RPBE predicts that a C dangling bond (backed by three C, a C on a Si site of the top layer) near the interface of SiO2 on the polar faces of 4H-SiC (model 4) (0.9 Å into the 4H-SiC from interface 1, the Si face, (0001), of 4H-SiC against SiO2, total charge 0, reaction: C• + H2S → C-SH + H) (remark: one path at one site in one model; the released atom ends up bonded, not free; not checked against measurements) has a forward activation energy of 1.12 eV, an activation energy of the reverse reaction of 2.21 eV and a reaction energy of -1.09 eV.
LAK on r²SCAN geometries gives an O atom (bonded to 2 In and 1 Ga; 2.92 Å from the defect) at interstitial H (charge -1; as H on metal; nearest metals Ga at 1.8 Å, In at 2.1 Å, Zn at 2.6 Å, Zn at 2.7 Å and In at 3.0 Å) in amorphous InGaZnO_x (In/Ga/Zn molar ratio 2/1/1) (remark: such values missed their lab check; a learned potential made the glass; usually not the lowest form at this charge) a C_Q(¹⁷O) of 3.52 MHz.
transition-state theory on RPBE//r²SCAN+rVV10 gives the reaction PH3(g) → PH2* + H* (dissociative adsorption) at the two atoms of one dimer (bare Si and bare Si) on clean (2×1)-reconstructed Si0.75Ge0.25(001) under −1.0% epitaxial strain, matched to Si (surface cell area 2.36 nm²) (remark: r2SCAN+rVV10 missed its lab check on barriers; one random arrangement of the alloy) a log10(k/s⁻¹) from the adsorbed state at 800 °C of 9.2 and a log10(k/s⁻¹) from the adsorbed state at 1000 °C of 9.7.
PBEsol predicts that C at the Rh(111)/N-terminated wurtzite AlN(000-1) coincidence interface (1 solute per 0.75 nm², 4:3 surface unit cell match, twist angle 30°, AlN strain -0.1% and -0.1%) (remark: not checked against measurements; an idealized interface, with no sites tried inside the AlN) has a solute trapping energy at the most stable trap site relative to an interstitial site in bulk Rh, negative if trapped of -0.28 eV.